formula  symmetry  functional  E$_{form}$ [eV/atom]
yttrium tin germanide YSnGe$_2$  P4/mmm, no. 123  r²SCAN  -0.3
HfCuAg intermetallic  P4/nmm, no. 129  r²SCAN  0.0
CsNa2MoF6  P21/c  r2SCAN+U  -2.9
Sc6Zn5Ga  Cmmm  r²SCAN  -0.5
C$_{11}$H$_{13}$ON$_4$Cl  P1, no. 1  r2SCAN+rVV10  -0.1
CoRhGe  P4/nmm  r²SCAN  -0.3
FePdAl2  P4/mmm  r²SCAN  -0.6
lanthanum manganese arsenide LaMnAs$_2$  P4/nmm, no. 129  r²SCAN  -1.0
lead neptunium oxide Pb$_2$NpO$_5$  Immm, no. 71  r²SCAN  -2.2
Sc4IrAu3  P4/mmm  r²SCAN  -0.9
nickel platinum germanide NiPtGe$_2$  Pmn2$_1$, no. 31  r²SCAN  -0.4
Fe2IrPt8  C2/m  r²SCAN  -0.2
PaHSI  R3m, no. 160  r2SCAN+rVV10  -1.3
Ba$_2$ZnIn$_4$Al$_3$ intermetallic  P$\bar{4}$m2, no. 115  r²SCAN  -0.4
ZnSbF5  P21/c  r²SCAN  -2.5
Hg$_3$SbAsS$_3$  P2$_1$/c, no. 14  r2SCAN+rVV10  -0.2
Nd$_2$Co$_2$SiC  Immm, no. 71  r²SCAN  -0.4
Mo3Al2C  P4132  r²SCAN  -0.2
Y$_4$CuAl$_3$ intermetallic  P4/mmm, no. 123  r²SCAN  -0.4
SrCaPt$_2$Ga$_2$ intermetallic  P$\bar{3}$m1, no. 164  r²SCAN  -0.9
cesium thallium indium iodide CsTlIn$_2$I$_8$  R$\bar{3}$, no. 148  r2SCAN+rVV10  -0.8
VIr$_2$Al$_8$ intermetallic  Immm, no. 71  r²SCAN  -0.6
manganese rhenium fluoride MnReF$_6$  R$\bar{3}$, no. 148  r2SCAN+U  -2.6
LaAgZn intermetallic  Imm2, no. 44  r²SCAN  -0.4